Calculated properties

Within r²SCAN, Ti10Ge3Si3 (Amm2) is found to have a DOS near EF (about ±0.4 eV) of 0.652 states/eV per atom.